Q: What does r²SCAN give for an In atom (neighbours O at 2.03, 2.09, 2.20, 2.24 and 2.34 Å; nearest metal Zn at 2.88 Å; 2.65 Å from the defect) at interstitial H (charge +1; as a hydroxyl; nearest metals Zn at 2.5 Å, Zn at 2.6 Å, In at 2.7 Å, Zn at 2.9 Å and Zn at 3.0 Å) in InGaZnO4 quenched into the amorphous state at 3 K ps⁻¹ (remark: not checked against measurements; a learned potential made the glass; without the cell's charged background, about 0.2 eV higher per unit of positive charge; with the core hole its sign may differ)?
A: The initial-state In 1s binding-energy shift (relative to its element's mean in the defect-free film) is 0.68 eV and the initial-state In 1s binding-energy shift (relative to the same atom without the defect) is 0.25 eV.